First-principles data

compound	case	functional	remark	result
amorphous SiO₂ with 4.1 OH/nm²	reaction O-H* + B2H6 → O-BH2* + BH3* + H2 (with further changes of bonds), 1.45 nm² supercell, gas pressure 10 Pa	transition-state theory on optB88-vdW//r2SCAN+rVV10	not checked against measurements; one patch of a glass that a learned potential made; other bonds change too; the slab has a lower form	log10 of the rate constant of desorption of the gaseous product in s⁻¹ (250 °C) 12.4
amorphous HfO2 with 6.7 OH per nm²	reaction C6H11O* + H2O → C6H12O + OH* at a full inhibitor layer of 3-hexyne (bound by hexyne + H* → C6H11*; 2.5 per nm²), 1.19 nm² cell, gas at 10 Pa	transition-state theory on r2SCAN+rVV10	this method missed its lab check on layers' densities and losses; one patch of a glass that a learned potential made	log10 of the rate constant of desorption of the gaseous product in s⁻¹ (250 °C) 12.6; log10 of the reaction probability per collision (250 °C) -3.0
a-Si₃N₄ with 4.3 NH₂/nm² and 4.3 NH/nm²	reaction N-H* + SiMe2(nBu)(NMe2) → N-SiMe2(nBu)* + HNMe2 (SiMe2(nBu)(NMe2) = butyl(dimethylamino)dimethylsilane), 2.33 nm² supercell, gas pressure 10 Pa	transition-state theory on optB88-vdW//r2SCAN+rVV10	not checked against measurements; its edge-sharing tetrahedra may be unusually reactive; one patch of a glass that a learned potential made; the slab has a lower form	log10 of the rate constant of desorption of the gaseous product in s⁻¹ (250 °C) 13.0
amorphous Al₂O₃ with 7.2 OH/nm²	reaction O-H* + HBpin → O-B(pin)* + H2 (HBpin = pinacolborane), 1.11 nm² supercell, gas pressure 10 Pa	transition-state theory on HSE06-D3(BJ)//r2SCAN+rVV10	not checked against measurements; one patch of a glass that a learned potential made; other bonds change too; the slab has a lower form	log10 of the rate constant of desorption of the gaseous product in s⁻¹ (250 °C) 12.9